Computed values

compound & space group & method & lowest optical phonon at the zone centre (negative if imaginary) [cm⁻¹] \\
\hline
TiTa$_2$C$_2$ & C2/c, #15 & PET-OMAD-S (machine-learned potential) & 108.7 \\
Ru$_2$Co$_3$ & C2/m, #12 & GGA-PBEsol & 150.2 \\
ordered Cd$_{0.6}$Hg$_{0.4}$S & Imm2, #44 & Stillinger-Weber (force field) & 59.33 \\
SbAsTe$_3$ & Pnma, #62 & rVV10 & 18.27 \\
Zr$_5$NbC$_6$ & C2/m, #12 & GGA-PBEsol & 179.8 \\
Sr$_4$Sb$_2$O & I4mm, #107 & GGA-PBEsol & 65.85 \\
Pb3Sn2S3Se2 & I4mm & PET-MAD-S 1.6 (machine-learned potential) & -93.84 \\
SrAu$_2$AgGe & Imm2, #44 & GGA-PBEsol & 34.50 \\
Co$_3$PtPd$_2$ & C2/m, #12 & MACE-MPA-0 (machine-learned potential) & 74.75 \\
Zr6GaBi2 & P-62m & GGA-PBEsol & 79.33 \\
ordered AlAs$_{0.5}$Sb$_{0.5}$ & R-3m, #166 & GGA-PBEsol & 95.71 \\
ScHfRhCo & F-43m, #216 & GGA-PBEsol & 146.1 \\
Cs3PtO4 & I4/mmm & GGA-PBEsol & 44.82 \\
Y3CuGa2Al3 & P-62m & MACE-MPA-0 (machine-learned potential) & 95.73 \\
CaCuPtGe$_2$ & I-4m2, #119 & PET-OMAD-S (machine-learned potential) & 39.94 \\
InGaAl3Sb5 & Cm & GGA-PBEsol & 40.08 \\